First-principles data

compound; space group; functional; remark; enthalpy of mixing ΔH_mix from the P3̄m1 end members SrCa₂Te₃ and SrCa₂Se₃ [meV per atom]
Sr2Ca4TeSe5; C2/m; optB86b-vdW; doubtful: it includes the strain energy of another functional's geometry; 10.40